Relaxed structures from a DFT study of interstitial Be at the In core of the 90° Shockley partial in InP (F-43m)

They can include metastable forms and reference structures, such as a clean host or a free molecule. Learned potentials proposed many of the starting structures, and made any amorphous part.

The defect in the dipole's cell (BeIn288P288, charge +3, net moment 1 μB), relaxed in r2SCAN:
577
Lattice="20.4103 -20.5032 0.021 22.9027 20.5032 -0.0398 0 0 16.707" pbc="T T T"
In 23.601 -16.648 0.021
P 23.508 -14.094 0.011
In 25.881 -13.186 0.011
P 11.418 -10.674 0.019
P 25.873 -10.645 0.003
In 21.09 -9.824 0.004
P 28.306 -7.27 0.002
In 8.963 -6.362 0.009
In 23.548 -6.399 -0.001
In 30.703 -6.426 0.024
P 30.781 -3.863 0.008
P 37.693 -3.925 -0.001
P 8.877 -3.78 0.005
In 3.957 -2.985 0.006
In 1.095 0.43 0.007
In 8.152 0.477 0
P 36.879 2.935 -0.008
P 22.077 2.992 -0.013
P 15.047 3.169 0.009
In 10.276 3.921 -0.008
In 17.438 3.939 0.004
In 24.499 3.869 -0.015
P 24.605 6.423 -0.007
P 31.883 6.356 0.037
P 17.456 6.469 0.008
In 34.306 7.242 -0.009
In 12.674 7.28 -0.007
In 19.854 7.302 -0.004
In 27.027 7.269 -0.002
P 12.653 9.808 -0.006
P 19.848 9.846 0.003
P 27.061 9.833 -0.008
In 15.05 10.644 0.036
In 22.246 10.701 -0.01
In 29.48 10.688 0.005
P 22.185 13.256 -0.017
P 29.453 13.26 -0.018
In 17.395 14.034 -0.004
In 24.589 14.103 -0.023
In 19.639 17.496 -0.032
P 3.527 -0.445 0.079
In 14.474 0.695 0.056
In 31.866 3.776 0.111
P 15.008 13.186 0.09
In 33.184 -3.085 0.288
P 33.93 -0.615 0.901
P 36.003 -0.627 1.741
In 11.879 0.614 1.755
P 12.752 -3.736 1.93
In 12.669 -6.334 2.022
In 15.263 -2.918 2.034
P 30.043 -0.499 2.003
P 15.761 -0.383 2.006
P 22.939 -0.431 2.049
In 18.195 0.448 2.045
In 25.386 0.444 1.987
In 40.849 0.449 2.042
In 9.062 7.29 2.05
In 23.225 17.511 2.048
P 17.627 -17.507 2.09
In 20.033 -16.645 2.1
P 19.914 -14.092 2.096
P 27.084 -14.047 2.08
In 15.03 -13.275 2.097
In 22.315 -13.236 2.101
P 15.039 -10.692 2.089
P 22.287 -10.682 2.09
P 29.455 -10.68 2.084
In 31.86 -9.882 2.095
In 10.213 -9.778 2.11
In 17.464 -9.83 2.092
In 24.683 -9.816 2.096
P 31.846 -7.352 2.095
P 17.521 -7.258 2.089
P 24.721 -7.264 2.086
P 10.228 -7.183 2.095
In 19.949 -6.41 2.087
In 27.123 -6.425 2.087
P 27.226 -3.868 2.073
P 5.229 -3.813 2.101
P 20.099 -3.848 2.085
In 36.513 -3.138 2.102
In 22.527 -2.972 2.074
In 29.621 -3.039 2.092
In 7.642 -2.917 2.13
In 4.791 0.437 2.128
P 4.394 2.979 2.076
P 18.518 2.99 2.089
P 25.708 2.99 2.061
P 11.431 3.094 2.092
In 35.544 3.716 2.078
In 28.165 3.823 2.07
In 6.737 3.921 2.065
In 20.92 3.863 2.081
In 13.823 3.98 2.071
P 35.508 6.314 2.067
P 21.011 6.417 2.085
P 28.243 6.39 2.08
P 13.848 6.499 2.1
In 30.677 7.233 2.129
In 16.262 7.287 2.098
In 23.416 7.286 2.083
P 16.251 9.823 2.119
P 23.442 9.844 2.08
P 30.705 9.817 2.093
In 18.645 10.675 2.094
In 25.853 10.699 2.079
P 18.588 13.223 2.094
P 25.816 13.262 2.068
In 20.975 14.091 2.075
In 28.23 14.124 2.073
P 20.839 16.645 2.056
P 22.848 20.058 2.055
In 34.227 -6.53 2.225
P 7.274 -0.367 2.224
P 33.032 2.882 2.248
P 34.165 -3.996 2.411
In 32.347 0.415 2.648
P 12.385 -0.505 3.943
In 28.824 0.426 4.036
In 37.081 0.428 3.99
P 13.864 -7.193 4.142
In 11.602 -2.982 4.088
P 26.437 -0.446 4.126
P 39.563 -0.437 4.055
In 21.76 0.44 4.146
P 14.941 3.006 4.14
P 36.851 2.97 4.148
In 39.289 3.837 4.131
P 10.262 6.51 4.147
P 24.443 16.652 4.139
In 19.638 17.529 4.132
P 21.235 -17.518 4.185
In 23.627 -16.655 4.194
P 16.279 -14.107 4.179
P 23.511 -14.105 4.187
In 18.696 -13.247 4.182
In 25.898 -13.239 4.19
P 11.421 -10.685 4.189
P 18.679 -10.685 4.176
P 25.857 -10.694 4.182
In 28.253 -9.871 4.18
In 13.835 -9.785 4.167
In 21.092 -9.832 4.179
P 21.142 -7.273 4.171
P 28.252 -7.334 4.178
In 30.661 -6.587 4.19
In 16.31 -6.367 4.162
In 23.548 -6.405 4.173
In 9.019 -6.271 4.189
P 30.639 -4.067 4.165
P 37.704 -3.899 4.203
P 16.424 -3.789 4.157
P 23.685 -3.849 4.163
P 9.043 -3.654 4.191
In 3.94 -2.991 4.181
In 18.901 -2.971 4.162
In 26.094 -2.994 4.161
P 3.572 -0.442 4.181
P 19.303 -0.428 4.167
In 1.15 0.436 4.154
In 14.763 0.455 4.177
P 29.355 2.944 4.181
P 22.084 2.986 4.165
P 7.875 3.111 4.164
In 17.342 3.863 4.164
In 24.509 3.856 4.153
In 10.24 3.99 4.2
P 31.879 6.348 4.241
P 17.419 6.41 4.183
P 24.615 6.417 4.164
In 34.309 7.227 4.161
In 12.658 7.324 4.182
In 19.821 7.266 4.171
In 27.036 7.276 4.164
P 12.646 9.85 4.181
P 19.835 9.816 4.177
P 27.078 9.846 4.163
In 15.058 10.632 4.215
In 22.232 10.684 4.169
In 29.499 10.718 4.173
P 22.179 13.24 4.162
P 29.502 13.304 4.155
In 17.398 14.052 4.188
In 24.581 14.095 4.155
In 31.85 3.768 4.331
P 15.029 13.165 4.267
In 8.345 0.598 4.376
In 32.924 -3.121 4.49
P 32.246 -0.634 5.127
In 10.836 0.616 5.63
P 30.166 -0.634 5.947
P 36.12 -0.501 6.135
In 40.816 0.434 6.142
P 17.525 -7.248 6.241
P 20.1 -3.847 6.241
In 29.581 -3.128 6.239
In 22.528 -2.976 6.25
P 22.918 -0.434 6.239
In 25.339 0.456 6.235
P 11.441 3.04 6.218
In 13.809 3.91 6.212
In 20.902 3.851 6.249
In 28.129 3.85 6.242
P 13.842 6.445 6.247
P 25.803 13.241 6.241
In 20.975 14.097 6.246
In 28.215 14.094 6.238
P 20.835 16.655 6.223
In 23.222 17.522 6.224
P 22.851 20.072 6.185
P 17.605 -17.516 6.262
In 20.02 -16.658 6.27
P 19.906 -14.102 6.272
P 27.088 -14.06 6.292
In 15.072 -13.231 6.266
In 22.311 -13.248 6.276
P 15.055 -10.662 6.251
P 22.281 -10.692 6.271
P 29.456 -10.673 6.278
In 31.857 -9.861 6.297
In 10.214 -9.789 6.278
In 17.478 -9.814 6.258
In 24.678 -9.829 6.27
P 24.709 -7.278 6.266
P 31.846 -7.328 6.303
P 10.228 -7.196 6.271
In 27.114 -6.462 6.274
In 19.953 -6.406 6.253
In 12.669 -6.343 6.256
P 5.2 -3.851 6.26
P 27.191 -3.908 6.262
P 12.74 -3.748 6.26
In 15.244 -2.957 6.279
In 36.506 -3.046 6.275
In 7.604 -2.944 6.262
P 7.037 -0.438 6.327
In 4.649 0.432 6.308
In 18.16 0.439 6.279
P 4.388 2.984 6.271
P 18.485 2.982 6.256
P 25.686 2.998 6.251
In 35.637 3.84 6.277
In 6.747 3.902 6.279
P 21.002 6.406 6.258
P 28.231 6.41 6.26
P 35.557 6.401 6.251
In 9.063 7.294 6.255
In 16.244 7.27 6.27
In 23.411 7.27 6.251
In 30.662 7.256 6.305
P 16.247 9.809 6.3
P 23.435 9.828 6.255
P 30.698 9.831 6.268
In 18.643 10.659 6.265
In 25.847 10.679 6.251
P 18.596 13.206 6.266
In 34.238 -6.52 6.37
P 15.685 -0.41 6.365
P 33.218 2.938 6.429
P 34.189 -3.98 6.485
In 33.84 0.463 6.821
P 10.682 -0.448 8.023
P 26.627 -0.436 8.25
In 29.12 0.433 8.187
In 37.359 0.403 8.167
In 13.843 -9.826 8.347
P 13.898 -7.252 8.318
P 21.135 -7.261 8.348
In 16.335 -6.413 8.342
P 16.479 -3.849 8.333
P 23.691 -3.838 8.341
In 11.282 -2.961 8.257
In 18.932 -2.998 8.339
In 26.101 -2.965 8.34
P 19.35 -0.459 8.331
P 39.748 -0.453 8.276
In 1.093 0.43 8.346
In 21.766 0.443 8.323
P 36.879 2.935 8.345
P 7.948 2.99 8.345
P 22.071 2.989 8.339
P 29.388 2.972 8.308
P 14.963 3.142 8.341
In 10.293 3.914 8.309
In 17.386 3.905 8.345
In 24.495 3.866 8.337
In 39.291 3.851 8.323
P 10.27 6.445 8.332
P 24.6 6.419 8.345
In 34.305 7.238 8.344
In 12.663 7.276 8.334
In 19.836 7.284 8.348
P 12.653 9.806 8.347
P 27.053 9.824 8.345
In 22.238 10.691 8.343
P 22.181 13.248 8.337
P 29.441 13.242 8.335
In 17.395 14.033 8.349
In 24.584 14.097 8.33
P 24.45 16.654 8.312
In 19.639 17.495 8.32
P 21.224 -17.519 8.362
In 23.614 -16.651 8.373
P 16.28 -14.093 8.36
P 23.516 -14.096 8.367
In 18.698 -13.236 8.36
In 25.895 -13.197 8.365
P 11.416 -10.679 8.372
P 18.673 -10.673 8.353
P 25.878 -10.654 8.362
In 21.088 -9.822 8.355
In 28.285 -9.835 8.375
P 28.308 -7.281 8.366
In 8.951 -6.39 8.361
In 23.546 -6.399 8.351
In 30.702 -6.428 8.38
P 30.78 -3.865 8.363
P 37.693 -3.926 8.351
P 8.858 -3.822 8.356
In 3.954 -2.993 8.355
P 3.521 -0.453 8.397
In 8.244 0.434 8.381
P 17.435 6.442 8.358
P 31.881 6.353 8.39
In 27.023 7.262 8.351
P 19.839 9.832 8.357
In 15.049 10.642 8.388
In 29.472 10.674 8.358
P 15.008 13.184 8.443
In 14.681 0.637 8.466
In 31.865 3.774 8.464
In 33.183 -3.086 8.643
P 33.93 -0.616 9.255
In 11.989 0.588 9.907
P 36.004 -0.629 10.094
P 12.749 -3.771 10.269
In 25.386 0.444 10.338
P 17.624 -17.508 10.442
In 20.03 -16.644 10.448
P 19.911 -14.091 10.446
P 27.092 -14.062 10.443
In 22.312 -13.235 10.448
P 15.037 -10.694 10.445
P 22.284 -10.681 10.442
In 31.859 -9.891 10.447
In 17.463 -9.832 10.445
In 24.68 -9.816 10.446
P 31.844 -7.359 10.45
P 17.518 -7.26 10.445
P 24.719 -7.264 10.439
P 10.224 -7.195 10.449
In 12.669 -6.357 10.375
In 19.946 -6.411 10.44
In 27.121 -6.425 10.442
P 27.224 -3.868 10.427
P 20.098 -3.848 10.439
In 15.26 -2.974 10.398
In 22.526 -2.972 10.427
In 29.62 -3.039 10.446
P 30.042 -0.499 10.356
P 22.938 -0.431 10.402
In 18.253 0.441 10.424
In 40.844 0.447 10.391
P 4.401 2.977 10.437
P 11.456 3.031 10.411
P 18.5 2.987 10.431
P 25.708 2.989 10.412
In 35.543 3.715 10.432
In 28.165 3.821 10.423
In 6.752 3.907 10.396
In 20.909 3.861 10.429
In 13.811 3.98 10.442
P 35.507 6.313 10.421
P 21.004 6.413 10.437
P 28.241 6.388 10.433
P 13.848 6.495 10.442
In 9.085 7.241 10.436
In 23.41 7.281 10.435
P 23.436 9.838 10.434
P 30.702 9.811 10.446
In 18.643 10.671 10.447
In 25.847 10.691 10.432
P 18.586 13.219 10.447
P 25.807 13.253 10.422
In 20.972 14.088 10.428
In 28.22 14.108 10.425
P 20.837 16.642 10.409
In 23.221 17.509 10.4
P 22.843 20.056 10.395
In 15.029 -13.276 10.451
P 29.463 -10.719 10.46
In 10.21 -9.788 10.465
P 5.213 -3.831 10.456
In 36.513 -3.14 10.455
In 7.632 -2.96 10.477
P 15.836 -0.452 10.451
P 7.199 -0.414 10.531
In 4.737 0.429 10.454
In 30.676 7.228 10.483
In 16.261 7.282 10.45
P 16.248 9.818 10.471
In 34.225 -6.535 10.578
P 33.032 2.881 10.602
P 34.164 -4 10.764
In 32.346 0.414 11.002
P 12.408 -0.52 12.183
In 37.082 0.426 12.344
In 11.622 -2.991 12.421
P 39.565 -0.438 12.409
In 28.824 0.427 12.39
P 21.225 -17.519 12.535
In 23.614 -16.651 12.541
P 16.276 -14.107 12.533
P 23.503 -14.102 12.538
In 18.694 -13.247 12.533
In 25.887 -13.236 12.534
P 11.42 -10.686 12.546
P 18.676 -10.686 12.53
P 25.854 -10.693 12.533
In 28.252 -9.875 12.533
In 13.835 -9.787 12.525
In 21.088 -9.831 12.531
P 21.14 -7.272 12.524
P 28.251 -7.337 12.531
P 13.864 -7.195 12.502
In 30.66 -6.59 12.543
In 16.313 -6.378 12.527
In 23.545 -6.403 12.525
In 9.02 -6.275 12.541
P 30.638 -4.069 12.519
P 16.43 -3.802 12.527
P 23.684 -3.847 12.515
P 9.05 -3.652 12.541
In 3.931 -2.998 12.534
In 18.905 -2.975 12.519
In 26.092 -2.989 12.513
P 3.54 -0.451 12.522
P 26.436 -0.442 12.479
In 1.125 0.433 12.501
In 21.778 0.441 12.509
P 29.355 2.945 12.535
P 14.947 3.005 12.495
P 22.084 2.988 12.511
P 36.85 2.969 12.501
P 7.869 3.117 12.543
In 10.284 3.848 12.536
In 39.287 3.836 12.483
In 17.351 3.861 12.521
In 24.509 3.857 12.502
P 10.294 6.392 12.539
P 17.419 6.408 12.536
P 24.616 6.418 12.515
In 34.309 7.226 12.516
In 12.662 7.307 12.529
In 19.822 7.265 12.527
In 27.037 7.276 12.517
P 12.639 9.833 12.534
P 19.833 9.815 12.531
P 27.078 9.845 12.516
In 22.23 10.682 12.524
In 29.499 10.717 12.525
P 22.176 13.237 12.516
P 29.501 13.303 12.508
In 17.394 14.048 12.541
In 24.576 14.09 12.509
P 24.436 16.646 12.493
In 19.636 17.526 12.485
P 37.702 -3.903 12.556
P 19.327 -0.433 12.551
In 14.756 0.453 12.562
P 31.878 6.348 12.596
In 15.053 10.622 12.567
P 15.025 13.156 12.619
In 8.073 0.594 12.69
In 31.85 3.768 12.685
In 32.924 -3.122 12.843
P 32.246 -0.635 13.48
In 10.647 0.474 13.665
P 30.167 -0.633 14.3
P 36.122 -0.502 14.489
In 40.816 0.432 14.499
P 22.852 20.073 14.548
P 17.601 -17.519 14.615
In 20.014 -16.659 14.622
P 19.901 -14.103 14.625
P 27.077 -14.042 14.641
In 15.072 -13.231 14.622
In 22.304 -13.246 14.628
P 15.055 -10.662 14.609
P 22.277 -10.69 14.622
P 29.458 -10.691 14.622
In 31.855 -9.867 14.649
In 10.216 -9.782 14.633
In 17.479 -9.817 14.616
In 24.672 -9.826 14.618
P 17.529 -7.252 14.604
P 24.707 -7.275 14.616
P 10.231 -7.185 14.627
In 27.11 -6.453 14.62
In 19.955 -6.407 14.61
In 12.672 -6.33 14.613
P 5.196 -3.854 14.614
P 27.189 -3.901 14.613
P 20.103 -3.848 14.598
P 12.749 -3.726 14.611
In 29.581 -3.127 14.592
In 7.602 -2.96 14.608
In 22.53 -2.976 14.605
In 36.506 -3.048 14.628
In 15.257 -2.928 14.638
P 22.927 -0.434 14.602
In 18.152 0.449 14.647
In 25.345 0.459 14.592
P 4.369 2.987 14.62
P 18.501 2.99 14.611
P 25.686 3.001 14.603
In 35.638 3.84 14.631
In 6.714 3.93 14.644
In 13.903 3.932 14.605
In 20.914 3.854 14.6
In 28.129 3.853 14.595
P 21.008 6.41 14.612
P 28.232 6.413 14.614
P 35.557 6.401 14.606
P 13.844 6.456 14.603
In 9.066 7.274 14.598
In 16.255 7.272 14.628
In 23.416 7.272 14.604
P 23.438 9.83 14.608
P 30.701 9.836 14.622
In 18.644 10.661 14.619
In 25.849 10.68 14.604
P 18.595 13.207 14.619
P 25.803 13.241 14.595
In 20.974 14.098 14.6
In 28.214 14.091 14.592
P 20.834 16.655 14.577
In 23.22 17.522 14.579
P 31.845 -7.333 14.655
In 34.237 -6.524 14.722
P 6.949 -0.463 14.696
P 15.685 -0.382 14.746
In 4.573 0.432 14.66
P 11.567 2.837 14.711
In 30.664 7.26 14.659
P 16.246 9.81 14.654
P 34.189 -3.983 14.838
P 33.218 2.938 14.783
In 33.841 0.463 15.174
Be 12.027 1.104 15.934
P 10.595 -0.391 16.342
In 29.122 0.435 16.541
In 37.36 0.403 16.522
In 11.312 -2.943 16.615
P 39.75 -0.452 16.635
P 26.63 -0.434 16.607
P 21.215 -17.52 16.714
P 16.282 -14.094 16.715
In 18.699 -13.238 16.716
P 18.676 -10.676 16.709
In 13.844 -9.816 16.703
In 28.278 -9.82 16.707
P 21.138 -7.263 16.704
P 13.898 -7.239 16.676
In 16.337 -6.401 16.698
P 16.479 -3.838 16.691
P 23.693 -3.838 16.696
In 18.933 -2.992 16.693
In 26.102 -2.963 16.694
P 19.351 -0.454 16.689
In 21.764 0.446 16.681
P 7.927 3.024 16.69
P 29.388 2.975 16.662
In 39.292 3.85 16.679
P 10.278 6.445 16.673
P 24.454 16.66 16.666
